DFT results

- BAlSbAs in Cm: PBE+D3(BJ) (remark: doubtful: it includes the strain energy of another functional's geometry) energy measured from that of the Pm ordering with an unlike-pair fraction of 50% -37.94 meV atom⁻¹